Simulation summary

Ba₂LaTaO₆ (R3̄), V_O (q = 0) defect, calculated in a cell of 30 atoms; DFT-HSE06; calculated widest DOS gap near the Fermi level E_F 3.460 eV; calculated HOMO-LUMO energy gap ΔE_HL 0.922 eV
Zn2SeS (P-4m2); revPBE; V/N 22 Å3/atom
TaN, (112̄0)-cut slab, ca. 10 Å thick, outermost tantalum exchanged for niobium; DFT-PBE; electronic density of states near the Fermi level (within about 0.2 eV) 0.446 states/eV per atom
Ga3As2Sb (P3m1); DFT-PBEsol; lattice parameter a 4.130 angstrom; unit-cell parameter c 10.11 angstrom
HfZrSe3Te (Pm), sheet, 3 layers; PBE+D3(BJ); cleavage energy 0.5 J/m^2
(001) B1 CdO surface, t_film = 14.1 Å; DFT-PBEsol; electronic density of states near the Fermi level (within about 0.2 eV) 0.193 states/eV per atom
InGaSb₂ (P3m1); PET-MAD-S 1.6 (machine-learned potential); incompressibility 44 GPa
HfZrO4 (P21), (001) surface, 5.3 Å film; HSE06@PBE; electron affinity 1.4 eV
TaSn2SSe5, sheet; DFT-PBE; electronic density of states near the Fermi level (within about 0.4 eV) 0.241 states/eV per atom
(001) AgAl surface (I4₁/amd), t_film = 6.3 Å; WC (remark: doubtful: it includes the strain energy of another functional's geometry); surface energy σ 1.1 J/m^2
Ge3Si3N8 (Pm), neutral Ge vacancy (site 1 of 3), 28-atom cell; DFT-PBEsol (remark: doubtful: the moment doesn't fit the electron count, so bands are partly filled on this k-mesh); total spin moment m_s of the cell 2.814 μB; maximum atom-resolved spin moment 0.621 μB
Pd2GeSi (Pmn21), (100) surface, 6.9 Å film; DFT-PBEsol; E_vac − E_F 4.5 eV
BaSrCa2F8 (P2/m); DFT-PBEsol; heat of formation -3.9 eV atom⁻¹
Ga₄TeSe₂S (P3m1), Hg_Ga defect (site 2 of 4), site fraction 1/16; r²SCAN+D3(BJ) (remark: doubtful: the moment doesn't fit the electron count, so bands are partly filled on this k-mesh); total spin moment m_s of the cell 0.559 μB; maximum atom-resolved spin moment 0.035 μB
CO₂ (P3₁21), Al_C defect, site fraction 1/18; DFT (LDA); calculated widest DOS gap near the Fermi level E_F 6.065 eV; calculated HOMO-LUMO energy gap ΔE_HL 0.000 eV
Ge₂TiSiN₄O₂ (P1); DFT-PBEsol; maximum phonon frequency at Γ (simulation cell) 970.9 cm-1; mixing energy relative to GeSiN₂O and GeTiN₂O in the P21 structure 16.93 meV per atom
Au2WS4 (P-42m), sheet, 1 layer; DFT-PBE; calculated band gap 1.2 eV
Mg₄ZnO₅ (R3̄m), Mg_Zn (q = 0) defect, 40-atom cell, μ_i = μ_i(pure element); DFT-PBEsol; defect formation energy -2.9 eV
ZrN (I4/mmm), C_N defect, biaxial ε_∥ = -3% on (001), 12.5% C; DFT (LDA); electronic density of states near the Fermi level (within about 0.4 eV) 0.297 states/eV per atom
(112̄0) PdNiSi₄ surface (R3̄m), t_film = 7.9 Å; DFT-PBEsol; surface energy σ 1.1 J/m^2
RuO2 (P42/mnm); DFT-PBEsol; lattice parameter a 4.466 angstrom; unit-cell parameter c 3.092 angstrom; crystal density 7.166 g/cm3; average nearest-neighbour interatomic distance 1.933 angstrom; shortest nearest-neighbor distance 1.933 angstrom; vs measured: a = 4.51, c = 3.11 Å (tetragonal), density 6.97 g/cm³ (rutile)
Mg4P2Se (P4/mmm); PBE+D3(BJ); electronic density of states near the Fermi level (within about 0.4 eV) 0.380 states/eV per atom
(101̄0) Sc₂AlN₃ surface (P3̄m1), t_film = 10.8 Å; DFT-PBE; calculated band gap 0.9 eV
TaWMo3 (Cm), (010) surface, 8.9 Å film; DFT-PBEsol; surface energy σ 3.2 J/m^2
SnSi₂N₄ (P2₁/m); PET-OMAD-S (machine-learned potential); G_H 62.34 GPa; VRH Young's modulus 168.4 GPa; isotropic Poisson ratio (VRH) 0.350; empirically predicted hardness H_V 9.413 GPa; polycrystalline longitudinal elastic wave velocity v_l 7.813 km/s; polycrystalline transverse sound velocity 3.749 km/s
Zn₂Mn₃O₈ (P6₃mc), Cu_Zn defect (6-fold site), site fraction 1/4; DFT-HSE06 (remark: doubtful); calculated widest DOS gap near the Fermi level E_F 1.363 eV; calculated HOMO-LUMO energy gap ΔE_HL 0.665 eV; total spin moment m_s of the cell 17 μB; maximum atom-resolved spin moment 2.994 μB
Mg2CdZnS4 (R3m), Br substituting for S (next to 3 Mg and 1 Zn), 1 in 16; DFT-PBEsol; calculated widest DOS gap near the Fermi level E_F 1.640 eV; calculated HOMO-LUMO energy gap ΔE_HL 0.000 eV
PdNi₃Si₄ (Pm); DFT-PBEsol; electronic density of states near the Fermi level (within about 0.4 eV) 0.282 states/eV per atom
(111) Nb surface, t_film = 4.8 Å; DFT-PBEsol; surface energy σ 2.7 J/m^2; vs measured: Nb (Im-3m): mean surface energy 2.1 J/m² (high temperature, near melting point)
InSn₃ (I4/mmm); DFT-PBE; V/N 28 Å3/atom
ScZnInO₄ (Imma), Mn_Sc defect, site fraction 1/4; DFT-PBE; lattice parameter a 6.212 angstrom; b lattice parameter 6.304 angstrom; unit-cell parameter c 9.019 angstrom; ⟨d⟩ from the doped site to its 6 NNs 2.082 angstrom; atomic volume change ΔΩ/Ω_0 -1.129 %
In2BrI (Amm2), (110) surface, 9.8 Å film; DFT-PBE; ionisation energy 4.8 eV